Calculated properties

DFT-HSE06 run on monoclinic HfO2 in P21/c, La on Hf's site next to interstitial Cu, charge +1, spin 1/2, about C1 symmetry, nucleus: Cu with 4 O at 1.91 to 1.92 Å and 2 Hf at 2.56 Å, part of the defect and with the most spin finished: net spin within the atom's Voronoi cell = 0.633 electrons, net s-electron spin within the atom's projector augmented-wave sphere = -0.001 electrons, net p-electron spin within the atom's projector augmented-wave sphere = -0.006 electrons, d-orbital spin population in the atom's PAW sphere = 0.655 electrons
transition-state theory on rev-vdW-DF2//r²SCAN+rVV10 run on Ni(100) at zero adsorbate coverage, etch step CH3F(g) → CH3 (on 2 Ni) + F (on 2 Ni) (CH3F breaking its C-F bond), 0.96 nm² surface cell (remark: not checked against measurements; a lower path may exist) finished: log10 of the reaction rate per free site (s⁻¹) from the gas at 1 Torr and 25 °C = -10.0, log10 of the reaction rate per free site (s⁻¹) from the gas at 1 Torr and 250 °C = -4.1, log10 of the reaction rate per free site (s⁻¹) from the gas at 1 Torr and 600 °C = -0.7, log10 of the kinetic constant in s⁻¹ for the adsorbed molecule passing over the barrier at 25 °C = -2.9, log10 of the kinetic constant in s⁻¹ for the adsorbed molecule passing over the barrier at 250 °C = 3.9